compound, symmetry, case, theory, remark, result, expt.
silica, -, "(0001) film, about 7 Å thick, with sulfur in place of the outermost oxygen", GGA-PBEsol, -, valence band maximum below the vacuum level 7.12 eV, -
Al2GaInO6, R3, -, GGA-PBEsol, doubtful, hole effective mass (harmonic mean over directions) 1.657 m_0, -
MoHfN2, P3, -, vdW-DF, -, average DOS within approximately ±0.4 eV of the Fermi level 0.206 states/eV per atom, -
NbTa3N4, Pmm2, -, GGA-PBE, -, average DOS within approximately ±0.4 eV of the Fermi level 0.070 states/eV per atom, -
InAlSc2N4, Cm, "(010) surface, 6.3 Å thin film", MACE-MPA-0 (machine-learned potential), -, E_surf 1.76 J m-2, -
PtSSe, P-3m1, "vanadium at the Pt position, 1/8 substitution", PET-OMat-S (machine-learned potential), doubtful: it includes the strain energy of another functional's geometry, substitutional energy -0.50 eV, -
Ge3Si3N8, Pm, "neutral Si vacancy (V_{Si}) (site 3 of 3), pure-element reservoirs, 28-atom supercell", revPBE+D3(BJ), doubtful: it includes the strain energy of another functional's geometry, defect formation energy 11.20 eV, -
Mg7ZnO8, Cmmm, "N substituting for O (site 3 of 4), 1 in 16", DFT-LDA, -, net spin magnetic moment per cell 0.999 μ_B; largest local spin magnetic moment μ_spin 0.409 μ_B, -
Ti3Ta, Fm-3m, -, DFT-LDA, -, average DOS within approximately ±0.4 eV of the Fermi level 1.998 states/eV per atom; largest local spin magnetic moment μ_spin 0.000 μ_B, -
gallium antimonide, -, -, GGA-PBE, -, lattice parameter a 6.211 Å; theoretical density 5.309 g/cm3; mean NN distance 2.689 Å; shortest interatomic distance 2.689 Å, "a = 6.12 Å (zincblende, 293 K), density = 5.61 g/cm³ (300 K)"
LiGaS2, R3m, -, MACE-MPA-0 (machine-learned potential), -, heat of formation -0.86 eV per atom, -
Pt2YSi2, P4/nmm, "neutral Pt-on-Si antisite (Pt_{Si}) (5-fold site), periodic cell with 30 atoms", r²SCAN, "doubtful: the average over energy may be far from the value at the Fermi level itself, and can even change the other way", average DOS within approximately ±0.4 eV of the Fermi level 0.408 states/eV per atom, -